DFT results

compound & space group & system & theory & remark & max. atomic spin moment m_s [Bohr magnetons] \\
\hline
MnAuO3 & P21/m & (100) surface, 8.9 Å film & HISS & not the ground state & 3.633 \\